Computed values

Formula & Symmetry & System & Theory & Result \\
\hline
InGa3TeSe3 & P3m1 & +3% uniaxial strain along [11-20], other dimensions held & PET-OMat-S+D3(BJ) (machine-learned potential) & lowest optical phonon at the zone centre (negative if imaginary) 14.43 cm⁻¹ \\
rhombohedral Sn2Si3 & R3m, no. 160 & - & PET-OMat-S (machine-learned potential) & formation energy 0.18 eV/atom \\